DFT results

| formula | symmetry | case | functional | remark | work function [eV] |
|---|---|---|---|---|---|
| RhGa4(101) slab | P-42_1c | d_slab = 7.9 Å | PBEsol | - | 3.95 |
| BaMgAgGe2(100) slab | I-4m2 | d_slab = 9.0 Å | HSE06 | - | 3.32 |
| Ga2PAs | - | (0001) film, about 13 Å thick, with In for the outermost Ga | rMGGAC | doubtful: the run may have ended in a false, metastable or unconverged electronic or spin state | 4.70 |
| V3Cr(110) slab | P4/mmm | d_slab = 6.2 Å | SG4 | - | 4.79 |
| NbPd2(010) slab | Immm | d_slab = 5.9 Å | HSE06 | - | 4.10 |
| HfNi8(100) slab | I4/mmm | d_slab = 7.6 Å | PBEsol | - | 4.77 |
| Mg6Pt2Ag | P-3m1 | (10-10) surface, 8.0 Å film | WC | - | 3.47 |
| Cr8Ru5 | - | (10-11) thin film, about 8 Å thick, with tantalum in place of the outermost chromium | OFR2 | - | 4.20 |
| PdZrAs2 | - | (100) thin film, thickness: approx. 8 Å, indexing: ordered cell | PBEsol | - | 4.59 |
| Y2PdGa(110) slab | Fm-3m | d_slab = 7.4 Å | r2SCAN+D3(BJ)-ATM | - | 3.58 |
| CaCuAl(100) slab | I4/mmm | d_slab = 8.6 Å | PBEsol | - | 3.42 |
| Sc2IrCoGa4(010) slab | Amm2 | d_slab = 6.1 Å | PBEsol | - | 4.31 |
| HfPdNiAl | P-3m1 | (10-10) surface, 10.8 Å film | HSE06 | - | 3.82 |
| NbRuP(001) slab | Pnma | d_slab = 7.1 Å | r2SCAN | - | 4.07 |
| ZrAu2 | I4/mmm | (100) surface, 7.1 Å film | PBEsol | - | 4.15 |
| NbWS2Se2 | C2/m | ultrathin sheet, 2-layer slab | rVV10 | - | 5.69 |
| Ca4Al2N(110) slab | I4_1/amd | d_slab = 6.8 Å | r2SCAN+D3(BJ)-ATM | - | 2.67 |
| TaFeGe(11-20) slab | P6_3mc | d_slab = 4.1 Å | r2SCAN | - | 4.23 |
| HfTaAg(110) slab | P4/nmm | d_slab = 14.4 Å | MS-PBEl | - | 4.31 |
| Mo2Ru3Ni(11-20) slab | P-6m2 | d_slab = 8.2 Å | PBEsol | - | 4.30 |
| Mg4Pt2PdAu(10-10) slab | R-3m | d_slab = 5.2 Å | r2SCAN | - | 3.96 |
| MoPt5(10-10) slab | P-62m | d_slab = 4.1 Å | HSE06 | - | 5.50 |
| Fe5Co4Ni | P4/m | (110) surface, 8.8 Å film | HSE06 | - | 4.02 |
| CoPt | I41/amd | (001) surface, 9.4 Å film | PBEsol | - | 5.23 |
| Co4Pt5Ni(110) slab | P4/mmm | d_slab = 7.5 Å | PBEsol | - | 5.26 |
| Ca2Ag6Zn(10-10) slab | P-3m1 | d_slab = 10.1 Å | PBEsol | - | 3.39 |
| Y3CBi(100) slab | P4/mbm | d_slab = 3.4 Å | r2SCAN | - | 2.74 |
| MgPdF4 | Cmmm | (010) surface, 13.3 Å film | PBEsol | - | 6.29 |
| La3Pd6Zn2Al(10-10) slab | P-3m1 | d_slab = 9.8 Å | r2SCAN | - | 3.49 |
| NaCu4S4 | P-3m1 | (11-20) surface, 5.6 Å film | r2SCAN | - | 4.80 |
| MgHfSb(001) slab | P4/nmm | d_slab = 22.0 Å | PBEsol+SOC | - | 3.82 |
| Mn2Fe4Co(11-20) slab | R3m | d_slab = 6.1 Å | r2SCAN | - | 3.82 |